Calculated properties

L12 Al3Sc(111) / one sheet of h-BN / L12 Al3Sc(111) junction, listed from the bottom up, matched at 3:16:3 surface cells, each crystal's close-packed rows turned from the last one's by 30° then 30°, the two leads aligned, taking the sheet's zigzag rows by r2SCAN+rVV10 (remark: an idealized interface) -> interlayer spacing (between the lower Al3Sc and the h-BN) 3.66 Å, shortest Al-B distance (between the lower Al3Sc and the h-BN) 3.65 Å, shortest Al-N distance (between the lower Al3Sc and the h-BN) 3.67 Å, shortest Sc-B distance (between the lower Al3Sc and the h-BN) 3.79 Å, shortest Sc-N distance (between the lower Al3Sc and the h-BN) 3.68 Å